First-principles data

formula & system & theory & remark & result \\
\hline
O vacancy in the vicinity of the a-InGaZnO$_4$/a-Al$_2$O$_3$ interface & distance from interface 2 into the amorphous Al$_2$O$_3$: 0.4 Å & HISS & one site in one model; one charge is only metastable; the defect moves or rebonds away from this site; includes a wider rearrangement of the stack; an unsure charge correction; a lower structure may be missing; the same calculation in HSE06 missed its lab check & E(+2/0) − E$_V$, with E$_V$ of amorphous InGaZnO$_4$ 4.44 eV \\
O-site C with added H close to the a-SiO$_2$/a-InGaZnO$_4$ interface & distance from interface 1 into the amorphous InGaZnO$_4$: 1.7 Å & HISS & one site in one model; a metastable level in HSE06; the passivant doesn't stay bonded at the defect; a nearby site is lower; a lower state of another sort isn't counted; includes a wider rearrangement of the stack; an unsure charge correction; its depth differs with its charge; the same calculation in HSE06 missed its lab check & E(+7/+5) − E$_V$, with E$_V$ of amorphous InGaZnO$_4$ 3.20 eV \\